Computed values

* Pd$_{6}$SiGe$_{2}$ (P-6): RPBE (remark: doubtful: it includes the strain energy of another functional's geometry) formation energy referenced to the P-62m phases of Pd$_{2}$Ge and Pd$_{2}$Si 4.400 meV per atom